compound	symmetry	method	volume [Å³ per atom]
TlGa4I5	Immm	r²SCAN+rVV10	36
LiAc2CoO6	I4/mmm	r²SCAN+U	12
RbCoBr2F	P21/m	r²SCAN+U+rVV10	25
LaRh2GeN	Cmcm	DFT-r2SCAN	16
Ag2CuAlO4	P2/m	DFT-r2SCAN	11
AgTcBr5	C2/c	r²SCAN+rVV10	30
Cs2SnTe3O12	R-3m	DFT-r2SCAN	15
ScZr2	Cmcm	DFT-r2SCAN	24
LiPbUS4	Imma	DFT-r2SCAN	24
BiMn2ScO6	R3	r²SCAN+U	12
Ba4PdCu3	Pmm2	DFT-r2SCAN	32
K2SeCl4	I4/mmm	r²SCAN+rVV10	29
Nb14WGa	P4/mmm	DFT-r2SCAN	18
NaTl3Zn2F8	P-3m1	DFT-r2SCAN	17
La3Ru8P8	P4/mmm	DFT-r2SCAN	18
La4BiNSe2	Cmcm	r²SCAN+rVV10	29
SrGa2SiO6	C2/c	DFT-r2SCAN	14
Sc3N2	R-3m	DFT-r2SCAN	14
Ca2PdPt3Ga4	P-4m2	DFT-r2SCAN	19
Li6Nd(BO3)3	P21/c	DFT-r2SCAN	10
Na2AgMgF6	P21/c	DFT-r2SCAN	12
Ta2VSi6	C222	DFT-r2SCAN	14
La2Zn7Sn	P-4m2	DFT-r2SCAN	20
Rb2TiCl4	I4/mmm	r²SCAN+U+rVV10	29